Calculated properties

A Cl dopant on a S site (next to 1 Cd and 3 Mg) in CdMgS2 (space group R3m) (1 in every 14 substituted) was studied in PBEsol, where its substitution energy equals 0.97 eV. Within PBE, Ga substituting for Li in LiPt6Pd (space group P4/mmm) (1 in 4) is found to have a substitution energy of -0.02 eV. Within PBE, a N dopant on an O site (next to 2 Zr) in ZrNbO4 (space group P-4m2) (1 in every 16 substituted) is found to have a substitution energy of 2.33 eV. O substituting for N (next to 1 Al and 5 Sc) in Sc3AlN4 (space group Cmmm) (1 in 16) was studied in SevenNet-l3i5 (machine-learned potential), where its substitution energy equals -2.98 eV. A Zn dopant on a Mg site in WMg2B6 (space group P6/mmm) (1 in every 8 substituted) was studied in PET-OMat-S (machine-learned potential), where its substitution energy equals 1.36 eV. A vanadium dopant on a Ti site in TiHf3N4 (space group Pm-3m) (1 in every 4 substituted) was studied in PBEsol, where its substitution energy equals 1.74 eV. Within PET-OMAD-S (machine-learned potential), a Ga dopant on a Si site in NiCo3Si8 (space group Pm-3m) (1 in every 16 substituted) is found to have a substitution energy of 0.64 eV. Within SevenNet-0 (machine-learned potential), a N dopant on an O site (next to 2 Ta) in TaScBa2O6 (space group Amm2) (1 in every 18 substituted) is found to have a substitution energy of 4.49 eV. Within PBE+D3(BJ), a vanadium dopant on a W site (site 2 of 2) in Mo2W2SSe7 (space group P3m1) (1 in every 6 substituted) is found to have a substitution energy of -0.26 eV. A Zn dopant on a Li site (site 1 of 2) in NbTaLi2O6 (space group R3) (1 in every 8 substituted) was studied in PBEsol, where its substitution energy equals 2.95 eV. Within rVV10, a Co dopant on an Y site in YGa3N4 (space group P-43m) (1 in every 4 substituted) (remark: doubtful: it includes the strain energy of another functional's geometry) is found to have a substitution energy of 3.87 eV. Within PBEsol, a P dopant on a S site in manganese monosulfide (space group R-3m) (1 in every 14 substituted) is found to have a substitution energy of 1.30 eV. Within MACE-MPA-0+D3(BJ) (machine-learned potential), Nb substituting for Mo (site 2 of 4) in Mo4S3Se5 (space group P3m1) (1 in 12) is found to have a substitution energy of -0.47 eV. An As dopant on a Se site in CdPbSeTe (space group R3m) (1 in every 7 substituted) was studied in MACE-MPA-0 (machine-learned potential), where its substitution energy equals 1.32 eV. A La dopant on a Ca site in calcium hydride fluoride (space group F-43m) (1 in every 8 substituted) was studied in LDA (remark: doubtful: it includes the strain energy of another functional's geometry), where its substitution energy equals 1.44 eV. Within PW91, an Al dopant on a Zn site in ZnMg3O4 (space group Pm-3m) (1 in every 4 substituted) (remark: doubtful: it includes the strain energy of another functional's geometry) is found to have a substitution energy of -1.54 eV. Within PBE+D3(BJ), an Al dopant on a Sn site in Sn3SiGe4 (space group P-43m) (1 in every 12 substituted) (remark: doubtful: it includes the strain energy of another functional's geometry) is found to have a substitution energy of 0.08 eV. Within r²SCAN+D3(BJ), a Sc dopant on a W site in MoWS4 (space group P-6m2) (1 in every 4 substituted) is found to have a substitution energy of 0.13 eV. Within PBEsol, a B dopant on a C site in InZrMgC (space group P-6m2) (1 in every 8 substituted) is found to have a substitution energy of 1.02 eV. P substituting for B in Ni2B (space group I4/mcm) (1 in 8) was studied in r²SCAN, where its substitution energy equals -0.07 eV. A Ga dopant on a Ge site (site 1 of 2) in SnGe2SiO8 (space group Cmm2) (1 in every 4 substituted) was studied in MACE-MPA-0 (machine-learned potential), where its substitution energy equals 0.25 eV. Within MACE-MPA-0 (machine-learned potential), a Sb dopant on a Ge site (next to 3 Co and 6 Ti) in Co3Ti3Ge2Si (space group P3) (1 in every 6 substituted) is found to have a substitution energy of 0.94 eV. Ge substituting for Al in In2Ga3AlAs6 (space group P3m1) (1 in 4) was studied in PBE, where its substitution energy equals 1.26 eV. Within PBEsol, a Ni dopant on a Fe site (12-fold site) in diiron arsenide (space group P4/nmm) (1 in every 16 substituted) is found to have a substitution energy of -0.18 eV.